First-principles data

Calculations on tetragonal Al₃ZnBa (I4mm) with PET-OMat-S (machine-learned potential) yield a mean atomic volume of 23 Å³ per atom.

With r²SCAN, we obtain for tetragonal BiBa₄Te₂I (I4/mmm) a mean atomic volume of 45 Å³ per atom.

Calculations on orthorhombic chromium monoboride with DFT-LDA (remark: doubtful: it includes the strain energy of another functional's geometry) yield a formation energy per atom of -0.6 eV atom⁻¹. Experimentally, it has a formation enthalpy of -75.4 kJ/mol (orthorhombic).

Calculations on monoclinic Ga₂S₃ (digallium trisulfide) (Cm) with HSE yield a calculated band-gap energy of 2.5 eV. When Ga2S3 (Cc) is measured, the band gap is 2.8 eV.